{"formula": "indium monophosphide", "sg": "F-43m", "case": "ordered substitutional alloy with N occupying 1/8 of the P sites, charge-neutral In8P7N cell with F-43m symmetry", "xc": "r2SCAN meta-GGA", "remark": "good to about 1 Å³", "volume change per N atom (from the pure host) [Å³]": -23.1}